Computed values

At the optB88-vdW//rev-vdW-DF2 level, the reaction N2O* → N2* + O* on Ru(0001) (remark: not checked against measurements) shows a Δ_rE for separately adsorbed species of -2.95 eV.
According to RPBE//rev-vdW-DF2, the dissociation of adsorbed MoOI2 into adsorbed MoOI and I on O-precovered Mo(110) (10.7 O atoms per nm²) (1.12 nm² surface supercell) (remark: this method puts whole depositions too far uphill; the layer rearranges into a higher form than its reference, and a lower one may exist; an adsorbed state may be short-lived; the layer has a lower arrangement that the search missed) has a Δ_rE for separately adsorbed species of -0.46 eV.
At the ωB97M-V//r2SCAN+rVV10 level, the reaction O-H* + Al(iBu)3 → O-Al(iBu)2* + isobutane (Al(iBu)3 = triisobutylaluminium) on methylated amorphous SiO2 (a model of SiOCH), with 2.8 Si-CH3 and 1.4 OH per nm² (1.45 nm² cell) (remark: not checked against measurements; one patch of a glass that a learned potential made; the slab may have a lower form) shows an energy change of reaction from isolated reactants to adsorbed products of -2.85 eV, an energy of the separated products relative to the separated reactants of -2.42 eV and a desorption energy of the gaseous by-product of 0.43 eV.